{"formula": "ScTiSi", "sg": "P-62m, hexagonal", "xc": "PBE", "crystallographic density Dx [g cm⁻³]": 3.72, "formation energy ΔEcp relative to the most competing phases [meV per atom]": 55, "cohesive energy Ec [eV/atom]": 5.29, "electronic DOS g(EF) [per eV per atom]": 1.34}
{"formula": "Heusler YPd2In", "xc": "r2SCAN", "crystallographic density Dx [g cm⁻³]": 8.99, "cohesive energy Ec [eV/atom]": 4.55, "electronic DOS g(EF) [per eV per atom]": 0.48}